Calculated properties

With r2SCAN+rVV10//rev-vdW-DF2, we obtain for the Rh(cyclo[CCHCHCHCH])(C2H4)2 surface species on (111)-oriented rhodium (remark: the same calculation in rev-vdW-DF2 missed its lab check; the slab's lower magnetic state isn't used) a formation energy (against Rh(s), CH4(g) and H2(g)) of 8.42 eV.
Calculations on Mo_5 cluster on uncovered β-Mo2N(001) (lowest-energy structure found, unreacted with the surface) with DFT-PBEsol (remark: the same calculation in r2SCAN+rVV10 missed its lab check) yield a binding energy per atom against isolated adatoms (positive if bound) of 0.83 eV, an energy to detach one atom as an isolated adatom of 0.82 eV, an energy per atom relative to the bulk metal of 1.42 eV and a binding energy per atom against free atoms (positive if bound) of 5.70 eV.
Calculations on HF* → F* + H* on CO-precovered Ru(0001) (3.9 CO/nm²) (periodic surface cell of 1.02 square nanometres) with harmonic transition-state theory on r2SCAN+rVV10//rev-vdW-DF2 (remark: the same calculation in rev-vdW-DF2 missed its lab check on clean surfaces' barriers) yield a log10 of the forward rate constant in s⁻¹ (200 °C) of 8.8, a log10 of the forward rate constant in s⁻¹ (300 °C) of 9.5, a log10 of the forward rate constant in s⁻¹ (400 °C) of 10.1 and a log10 of the backward rate constant in s⁻¹ (300 °C, per site at unit coverages) of 2.5.
With r2SCAN+rVV10//rev-vdW-DF2, we obtain for the reaction CH2NH2* → CH2* + NH2* on Cu(111) (remark: not checked against measurements) a reaction energy (each species adsorbed separately) of 0.31 eV.
Calculations on W on In's site next to a vacancy of Ga in InGaZnO4 in P2/m (Ga and Zn ordered in rows, charge +1, spin 1/2, on the In site with 6 O at a mean 2.19 Å, about C1 symmetry, nucleus: O with 2 Zn at 1.96 to 1.97 Å and 1 Ga at 2.15 Å, with the most spin) with r2SCAN on HSE06 geometries (remark: not fully relaxed) yield a quadrupole coupling eQVzz/h of ¹⁷O of -12.1 MHz and a net spin on the atom (in its Voronoi cell) of 0.767 electrons.
With ωB97M-V/C-PCM//B3LYP-D4, we obtain for the aqueous H2O2 etch step on an oxidized Ta nitride surface (cluster TaO(OH)2-NHTaO(OH)2, Ta-N bond broken, O-O bond kept) (3 additional explicit H₂O, etchant at 1 mol L⁻¹, path starting with binding of the new group at the metal center) (remark: this method missed its lab check; the change with temperature is unreliable; rough, as its top isn't a saddle; the metal has fewer neighbors than in many solids, so may react far more easily than its film; the metal may hold too few waters; ωB97M-V's barriers on metals are below measured ones; forms with a further bridge, which can be much lower, were left out) a log10 of the Eyring rate per bond in s⁻¹ (80 °C, 1 mol/L of etchant) of 8.0.
Calculations on the fragmentation of gaseous GaH(NH2) into GaH and NH2⁻ upon electron capture with PBE0-D3(BJ)//ωB97X-D3(BJ) (remark: not checked against measurements) yield a thermochemical threshold energy at 0 K of 1.65 eV.
Calculations on the (Zn(Si) + H(i)) complex in diamond cubic silicon in Fd-3m, cubic (charge 0, C1 but nearly Cs symmetry, atom: the defect's H, with 1 Si and 1 Zn as neighbours) with DFT-r2SCAN (remark: a nearby empty level may soften the modes too much) yield an on-site force constant (stiffest axis, with all other atoms held) of 19.0 eV/Å², an on-site force constant (middle axis, with all other atoms held) of 0.82 eV/Å² and an on-site force constant (softest axis, with all other atoms held) of 0.42 eV/Å².
With LAK on r2SCAN geometries, we obtain for an O atom (bonded to 1 In, 1 Ga and 2 Zn at 1.92 to 2.18 Å) in amorphous indium gallium zinc oxide with an atomic ratio of In:Ga:Zn = 5:1:6 (defect-free quenched configuration #3) (remark: such values missed their lab check; a learned potential made the glass) a quadrupole coupling C_Q of ¹⁷O of 1.20 MHz.
Calculations on a ferroelectric Pca2_1 Hf0.5Zr0.5O2(111) film sandwiched between Ru(0001) electrodes under short-circuit conditions (6 cation planes thick, ordered alloy, hcp Ru strained to fit the film, abrupt single-domain model, polarization counted from cubic fluorite, with 1/2 O removed and 1/2 N added for each outermost cation at its top interface, polarized toward the top interface, at the interface that the polarization points away from) with r2SCAN+rVV10 (remark: not checked against measurements) yield a distance from the film's outermost cations to the electrode's first plane of 2.87 Å, a buckling of the electrode's first plane of 0.14 Å, a Bader charge of the nearer half of the electrode of 1.20 e/nm², a mean Bader charge of the film's outermost O of -1.24 e and a greatest height of the film's O beyond its outermost cations of 0.96 Å.
Calculations on Al on N's site (2.0 Å into the monoclinic ZrO2(010) from the electrode's outer plane; nearest its centre are Al at 0.0 Å, O at 1.8 Å and O at 1.8 Å) in a stack of m-ZrO2(010) with TiN(001) top and bottom electrodes and 5.5 additional O atoms per nm² with PBEsol on r2SCAN geometries (remark: atoms' shifts narrowly missed their lab check; one small model of the interface; includes a wider rearrangement of the stack; atoms move off their sites) yield an initial-state O 1s binding-energy shift caused by the defect (one atom 3.3 Å from the defect's centre) of 0.13 eV, an initial-state Zr 3d binding-energy shift caused by the defect (one atom 3.3 Å from the defect's centre) of 0.32 eV, an initial-state Zr 3d binding-energy shift caused by the defect (one atom 3.4 Å from the defect's centre) of 0.40 eV and an initial-state O 1s binding-energy shift caused by the defect (one atom 3.4 Å from the defect's centre) of 0.23 eV.
Calculations on the reaction Ga* + 3 F* + HBr(g) → Ga vacancy + GaF2Br(g) + HF(g) at a top Ga atom (originally bonded to 3 F and 2 O) on fluorinated β-Ga2O3(010), with 11.6 F per nm² (1.37 nm² cell) with RPBE//r2SCAN+rVV10 (remark: r2SCAN+rVV10 missed its lab check on which materials etch; the surface is metastable, as it has a lower form) yield an overall reaction energy per atom removed of 1.66 eV.
Calculations on the gas-phase dissociative electron attachment e⁻ + RuMeCl2 → RuCl2⁻ + CH3 with CCSD(T)//ωB97X-D3(BJ) (remark: not checked against measurements) yield a thermochemical threshold energy at 0 K of -0.74 eV.
Calculations on Sc in place of Al paired with O in place of N at the 180° domain wall on (10-10) in wurtzite AlN (the zigzag inversion boundary IDB*, charge +1, defect at (0.333, 0.667, 0) and (-0.333, 0.333, 0) of the non-polar parent's cell, one defect per 185 Å² of wall) with r2SCAN+rVV10 yield a shortest bond of O (in its preferred domain) of 1.90 Å and a Bader charge of O (in its preferred domain) of -1.72 e.
With DD-PBE0 on HSE06 geometries, we obtain for B on Ga's site next to a vacancy of Ga in wurtzite GaN in P63mc (charge 0, spin 3/2, about C1 symmetry, nucleus: N with 3 Ga at 1.92 to 1.94 Å, 3.91 Å from the atom with the most spin) an isotropic ¹⁴N hyperfine coupling a of 10.8 MHz, an axial ¹⁴N hyperfine coupling b (A∥ = a + 2b) of 11.9 MHz, a quadrupole coupling eQVzz/h of ¹⁴N of 3.71 MHz and a net spin on the atom (in its Voronoi cell) of 0.775 electrons.
Calculations on the reaction MoO(OH)I2* + H* → MoOI2* + H2O* on the Mo(110) surface with r2SCAN+rVV10//rev-vdW-DF2 (remark: this method puts whole depositions too far uphill) yield a reaction energy (each species adsorbed separately) of 1.31 eV.
Calculations on L12 Ni3Ge in Pm-3m (r2SCAN structure) with DFT-r2SCAN yield a product ρλ of resistivity and mean free path (constant mean free path) of 25.4 ×10⁻¹⁶ Ω m².
With DFT-PBEsol, we obtain for tungsten in Im-3m, cubic (pure shear stress on the (123) plane in the [11-1] direction) a true shear stress (at 21% shear strain) of 21.0 GPa, a true shear stress (at 24.5% shear strain) of 20.7 GPa and a true shear stress (at 28% shear strain) of 16.2 GPa.
Calculations on the reaction Si-O + H2 → Si-H + H-O of one molecule with one Si-O bond in a-SiO2 (one site chosen for a low-lying TS, d(Si–O) = 1.62 Å, ∠Si–O–Si = 132°, 4 O on the attacked Si, 2 Si on the leaving O) with r2SCAN+rVV10 (remark: this method missed its lab check on reaction energies; a learned potential made the glass) yield a reaction energy (from the free gas and the empty glass, negative if favourable) of 0.47 eV.
Calculations on the surface reaction AlH2* + CoCl2* ⟶ AlH2Cl* + CoCl* on the Al/Co-terminated CoAl(110) slab with harmonic transition-state theory on RPBE//rev-vdW-DF2 (remark: the program warned about an electronic state; the saddle is only one stage's, and another may be higher; DFT didn't follow the whole path) yield a log10 of the backward rate constant in s⁻¹ (300 °C, per site at unit coverages) of -1.9.
With rev-vdW-DF2, we obtain for the reaction RuH* → Ru* + H* on Al-terminated RuAl(100) a Ru-H distance in the transition state (breaking bond) of 2.16 Å, a magnitude of the transition state's imaginary frequency (rigid slab) of 598 cm-1, a net Bader charge on the adsorbate in the transition state of -2.22 e and a zero-point correction to the forward barrier of -0.04 eV.
Calculations on the reaction Ru(CH2CHCHCH2)(CO)3(g) → Ru(s) + 4 C(s) + 3/2 CO2(g) + 3/2 CH4(g) with RPBE//rev-vdW-DF2 (remark: this method missed its lab check, putting depositions too far uphill) yield an electronic reaction energy of -2.63 eV, a reaction free energy with each gas at 1 bar (200 °C) of -3.57 eV, a reaction free energy with each gas at 1 bar (300 °C) of -3.75 eV and a reaction free energy with each gas at 1 bar (400 °C) of -3.92 eV.
With DD-PBE0, we obtain for H_i in a-In-Zn-O (In:Zn = 5:1) (174-atom model no. 4, EF = E_CBM, chemical potential from ½H2) (remark: a learned potential made the glass; not checked against measurements) a formation energy at the most stable site (charge +1) of -1.41 eV and a formation energy at the most stable site (charge -1, counting only the hydride at -1) of 0.83 eV.
Calculations on a t-ZrO2 (100) slab in vacuum (P42/nmc, 8 cation layers) (indexing cell 3.6 Å × 3.6 Å × 5.2 Å, H2O uptake of 3 per 37 Å² per side) with r2SCAN+rVV10 (remark: not checked against measurements; some molecules are loosely bound and turn easily; sensitive to the arrangement of H; the k-mesh can miss a band edge) yield an ionisation energy (mean of both faces) of 6.53 eV, an electron affinity (mean of both faces) of 1.96 eV and a calculated band gap (counting any surface states) of 4.56 eV.
With HSE06 at r2SCAN's lattice, we obtain for the point defect H(i) in monoclinic hafnia (q = +1, point group C1) a bond length H-O (at the defect) of 0.976 Å and a distance H···O (to the nearest acceptor that the defect's H faces) of 1.919 Å.
With HSE06 ΔSCF on r2SCAN+rVV10 geometries, we obtain for an O atom (in MoO2; bonded to Mo) of the adsorbed product of the step MoO2Cl* → MoO2* + Cl* (earlier: MoO2Cl2 dissociates at its bond to Cl) on clean anatase TiO2(101) surface (adsorbed at a surface density of 0.86 × 10¹⁴ per cm²) (remark: not checked against measurements; the product may have lower forms) a core-level O 1s binding-energy shift (relative to O bonded to Mo in gaseous MoO2Cl2) of -2.27 eV.
With HSE06 on r2SCAN geometries, we obtain for an In atom (neighbours O at 2.06, 2.13, 2.18, 2.18 and 2.19 Å; nearest metal Zn at 2.94 Å; 4.95 Å from the defect) at an O vacancy (charge +1; the missing O was bonded to 1 In and 3 Zn; nearest metals Zn at 1.3 Å, Zn at 1.7 Å, Zn at 2.3 Å, In at 2.6 Å and Zn at 3.3 Å) in a-In-Zn-O (cation ratio In:Zn = 1:5) (remark: a learned potential made the glass; it may ionize in a larger cell; this form is never the stable one in HSE06) a net s spin on the atom (in its PAW sphere) of 0.003 electrons, a net p spin on the atom (in its PAW sphere) of 0.002 electrons and a net d spin on the atom (in its PAW sphere) of 0.001 electrons.
Calculations on dissociative electron attachment to gas-phase BH(CO) producing BH⁻ and CO with PBE0-D3(BJ)//ωB97X-D3(BJ) (remark: not checked against measurements) yield a thermochemical threshold energy at 0 K of 2.22 eV.
Calculations on gaseous Te(CF3)⁺ (triplet, cation of: (trifluoromethyl)tellurium) with PBE0-D3(BJ)//ωB97X-D3(BJ) (remark: the singlet is spin-contaminated, so the true gap is probably about twice this) yield an electronic energy of the singlet relative to the triplet of 0.38 eV.
Calculations on the gas-phase conversion of SiH2Cl2 to SiHCl2NHC(CH3)3 via protonolysis by (CH3)3CNH2 with release of H2 with ωB97X-D3(BJ) yield an activation entropy at 298 K and 1 bar (from separated reactants, singlet path) of -175.7 J/(mol K) and a zero-point contribution to the activation enthalpy (from separated reactants, singlet path) of -7.0 kJ/mol.
With HSE06 ΔSCF on r2SCAN+rVV10 geometries, we obtain for a surface Al atom (bonded to 4 N; 2.4 Å below the surface's top heavy atom; one of 6 alike) of AlN(10-10), with one F on each top Al and one H on each top N (remark: its lab check passed, but had no case like this; its calibration, in a metal, may not carry over) a core-level Al 2p3/2 binding energy (from the vacuum level, calibrated to one measured line) of 80.24 eV.
Calculations on Mn at the Σ7 (321)[-111] symmetric tilt grain boundary in fcc Ir (substituting for Ir, 1.21 solute atoms per nm²) with LDA + Landauer transport (remark: the same calculation in r2SCAN missed its lab check on pure metals' clean boundaries; what a magnetic solute adds depends strongly on the functional; may not be converged) yield a specific resistance added to the clean boundary's of 0.029 fΩ m², a specific resistance of 0.743 fΩ m², a mean electron reflection probability of 60.1 % and a Landauer conductance per area of 0.8087 ×10¹⁵ S/m².